DFT results

crystal	symmetry	functional	magnitude of CQ(Ni) [MHz]	highest nuclear quadrupole resonance frequency of nickel [MHz]	EFG Vzz (Zn) [×10²¹ V/m²]	Zn-site field-gradient asymmetry parameter	magnitude of CQ(Zn) [MHz]	highest nuclear quadrupole resonance frequency of zinc [MHz]
La2Ni2Zn	Cmmm	r²SCAN	23.2	12.1	-5.70	0.09	16.8	5.03